Simulation summary

We ran mTASK on double perovskite Ca2AlTaO6(010) (film thickness 8.1 Å) and found that its electron affinity is 1.09 eV.
When a (110)-oriented surface of dysprosium arsenate (DyAsO4) in I41/amd (film thickness 5.0 Å) is calculated with GGA-PBEsol (remark: doubtful: the cell isn't fully relaxed), the electron affinity is 5.97 eV.
When a free-standing 2D crystal of SbSeCl in P21/m (2-layer slab) is calculated with PBEsol+D3(BJ), the electron affinity is 5.06 eV.
When the (100) surface of In3P2As in C2 (18.9 Å film) is calculated with r²SCAN, the electron affinity is 4.17 eV.
When a free-standing 2D crystal of NaTaOCl4 in C2/m (layer number N = 1) is calculated with HSE06+D3, the electron affinity is 4.65 eV.
When Na4InBr5(100) in I4/m (film thickness 9.6 Å) is calculated with r²SCAN, the electron affinity is 1.72 eV.
We ran HSE on a film, in (010) orientation, of BeZnS2 (film thickness ca. 12 Å, Miller–Bravais indices {10-10} in the hexagonal parent, Te substitution at the outermost S positions) and found that its electron affinity is 2.57 eV.
We ran r²SCAN on a (100)-oriented surface of sodium tetrathiotantalate (Na3TaS4) in I-42m (film thickness 12.3 Å) and found that its electron affinity is 3.20 eV.